Simulation summary

Ca2La2In2N (116) surface [I4/mmm, No. 139] | r²SCAN | surface energy σ 0.48 J m-2